Calculated properties

compound	space group	functional	crystallographic density Dx [g/cm³]	nearest-neighbor distance averaged over all atoms [Å]	lattice parameter along the a axis [Å]	average P-site bond length (6 nearest neighbors) [Å]	experimental value
rock-salt ScP	No. 225	PBE	3.358	2.658	5.315	2.658	density 3.365 g/cm³ (NaCl type, powder, x-ray density), a = 5.312 Å (NaCl type)